Computed values

crystal & case & method & remark & result \\
\hline
amorphous In-Ga-Zn oxide (In:Ga:Zn = 10:1:1) & O atom (bonded to 2 In and 1 Zn; 3.79 Å from the defect) at interstitial H (charge +1; as a hydroxyl; nearest metals In at 2.6 Å, Ga at 2.7 Å, In at 2.7 Å, In at 3.3 Å and In at 3.4 Å) & LAK on r2SCAN geometries & such values missed their lab check; a learned potential made the glass; includes a lasting rearrangement of the glass & ¹⁷O NMR quadrupolar coupling parameter C_Q 4.29 MHz \\
melt-quenched amorphous InGaZnO₄ (quench rate 3 K/ps) & O atom (bonded to 2 In, 1 Ga and 1 Zn at 1.85 to 2.30 Å), defect-free, melt-quenched sample 6 & r2SCAN meta-GGA & such values missed their lab check; a learned potential made the glass & ¹⁷O NMR quadrupolar coupling parameter C_Q 1.85 MHz; asymmetry parameter of the nuclear quadrupole interaction 0.54 \\
amorphous ternary oxide containing gallium and zinc in a mole ratio of 1 to 2 & O atom (bonded to 1 Ga and 3 Zn; 3.15 Å from the defect) at interstitial H (charge +1; as a hydroxyl; nearest metals Zn at 2.3 Å, Zn at 2.4 Å, Ga at 2.5 Å, Zn at 2.8 Å and Zn at 3.0 Å) & r2SCAN meta-GGA & such values missed their lab check; a learned potential made the glass & ¹⁷O NMR quadrupolar coupling parameter C_Q 5.32 MHz; asymmetry parameter of the nuclear quadrupole interaction 0.87 \\
amorphous indium gallium zinc oxide with an atomic ratio of In:Ga:Zn = 2:1:3 & O atom (bonded to 1 In, 1 Ga and 2 Zn; 2.86 Å from the defect) at an O vacancy holding two H (charge +2; as one H on metal and a hydroxyl; the missing O was bonded to 3 In and 1 Zn; nearest metals In at 2.0 Å, Zn at 2.3 Å, In at 2.4 Å, In at 2.8 Å and Zn at 2.8 Å) & r2SCAN meta-GGA & such values missed their lab check; a learned potential made the glass & ¹⁷O NMR quadrupolar coupling parameter C_Q -1.85 MHz; asymmetry parameter of the nuclear quadrupole interaction 0.41 \\
amorphous ternary oxide containing indium and gallium in a mole ratio of 1 to 5 & O atom (bonded to 3 Ga at 1.86 to 2.09 Å), defect-free, melt-quenched sample 3 & r2SCAN meta-GGA & such values missed their lab check; a learned potential made the glass & ¹⁷O NMR quadrupolar coupling parameter C_Q 3.67 MHz; asymmetry parameter of the nuclear quadrupole interaction 0.50 \\
amorphous ternary oxide containing indium and gallium in a mole ratio of 1 to 2 & O atom (bonded to 2 In and 1 Ga; 3.34 Å from the defect) at interstitial H (charge -1; as a hydroxyl; nearest metals Ga at 2.5 Å, Ga at 2.6 Å, In at 2.6 Å, Ga at 2.8 Å and In at 2.8 Å) & LAK on r2SCAN geometries & such values missed their lab check; a learned potential made the glass; metals trap two of the electrons, and in HSE06 such forms are almost never as stable as charge +1; includes a lasting rearrangement of the glass & ¹⁷O NMR quadrupolar coupling parameter C_Q 4.96 MHz \\
amorphous Ga-Zn oxide (Ga:Zn = 1:1) & O atom (bonded to 1 Ga and 2 Zn at 1.83 to 1.99 Å), defect-free, quenched sample 6 & HSE06 on r2SCAN geometries & such values missed their lab check; a learned potential made the glass; the sign means little, as η is near 1 & ¹⁷O NMR quadrupolar coupling parameter C_Q 4.17 MHz \\
amorphous ternary oxide containing gallium and zinc in a mole ratio of 2 to 1 & O atom (bonded to 2 Ga and 1 Zn; 3.53 Å from the defect) at interstitial H (charge -1; as a hydroxyl; nearest metals Ga at 2.4 Å, Zn at 2.6 Å, Zn at 2.7 Å, Zn at 3.1 Å and Ga at 3.2 Å) & r2SCAN meta-GGA & such values missed their lab check; a learned potential made the glass; metals trap two of the electrons & ¹⁷O NMR quadrupolar coupling parameter C_Q 6.03 MHz; asymmetry parameter of the nuclear quadrupole interaction 0.38 \\
amorphous ternary oxide containing gallium and zinc in a mole ratio of 5 to 1 & O atom (bonded to 2 Ga and 2 Zn at 1.84 to 2.22 Å), defect-free, melt-quenched sample 3 & r2SCAN meta-GGA & such values missed their lab check; a learned potential made the glass; the sign means little, as η is near 1 & ¹⁷O NMR quadrupolar coupling parameter C_Q 3.70 MHz; asymmetry parameter of the nuclear quadrupole interaction 0.93 \\
a-Ga₂O₃ & O atom (bonded to 3 Ga; 2.71 Å from the defect) (the lower in coupling of 2 such) at interstitial H (charge -1; as H on metal; nearest metals Ga at 1.6 Å, Ga at 2.3 Å, Ga at 3.0 Å, Ga at 3.1 Å and Ga at 3.2 Å) & r2SCAN meta-GGA & such values missed their lab check; a learned potential made the glass; usually not the lowest form at this charge & ¹⁷O NMR quadrupolar coupling parameter C_Q 4.79 MHz; asymmetry parameter of the nuclear quadrupole interaction 0.27 \\
amorphous ternary oxide containing indium and gallium in a mole ratio of 2 to 1 & O atom (bonded to 3 In at 2.05 to 2.14 Å), defect-free, melt-quenched sample 7 & HSE06 on r2SCAN geometries & such values missed their lab check; a learned potential made the glass & ¹⁷O NMR quadrupolar coupling parameter C_Q 5.11 MHz \\
amorphous In-Zn oxide (In:Zn = 5:1) & O atom (bonded to 3 In at 2.08 to 2.20 Å), defect-free, quenched sample 7 & HSE06 on r2SCAN geometries & such values missed their lab check; a learned potential made the glass & ¹⁷O NMR quadrupolar coupling parameter C_Q 3.60 MHz \\
amorphous indium gallium zinc oxide with an atomic ratio of In:Ga:Zn = 2:1:2 & O atom (bonded to 1 In, 1 Ga and 2 Zn at 1.94 to 2.15 Å), defect-free, melt-quenched sample 7 & HSE06 on r2SCAN geometries & such values missed their lab check; a learned potential made the glass & ¹⁷O NMR quadrupolar coupling parameter C_Q 3.41 MHz \\
amorphous ternary oxide containing indium and gallium in a mole ratio of 1 to 1 & O atom (bonded to 3 Ga at 1.88 to 1.97 Å), defect-free, melt-quenched sample 8 & HSE06 on r2SCAN geometries & such values missed their lab check; a learned potential made the glass & ¹⁷O NMR quadrupolar coupling parameter C_Q 5.45 MHz \\
amorphous indium gallium zinc oxide with an atomic ratio of In:Ga:Zn = 1:4:1 & O atom (bonded to 3 Ga; 2.74 Å from the defect) at an O vacancy holding two H (charge 0; as two H on metals; the missing O was bonded to 1 In, 1 Ga and 1 Zn; nearest metals Ga at 1.7 Å, Zn at 2.1 Å, In at 2.3 Å, Ga at 3.3 Å and Ga at 3.7 Å) & r2SCAN meta-GGA & such values missed their lab check; a learned potential made the glass & ¹⁷O NMR quadrupolar coupling parameter C_Q 6.08 MHz; asymmetry parameter of the nuclear quadrupole interaction 0.13 \\
amorphous indium gallium zinc oxide with an atomic ratio of In:Ga:Zn = 3:1:1 & O atom (neighbours Zn at 2.06 Å (which has 4 O), In at 2.14 Å (6 O), In at 2.20 Å (5 O), In at 2.22 Å (5 O); 2.68 Å from the defect) at an O vacancy (charge +2; the missing O was bonded to 2 In and 2 Zn; nearest metals Zn at 2.2 Å, In at 2.5 Å, Zn at 2.6 Å, In at 2.7 Å and Zn at 3.6 Å) & HSE06 on r2SCAN geometries & such values missed their lab check; a learned potential made the glass; the sign means little, as η is near 1 & ¹⁷O NMR quadrupolar coupling parameter C_Q 1.43 MHz; asymmetry parameter of the nuclear quadrupole interaction 0.96 \\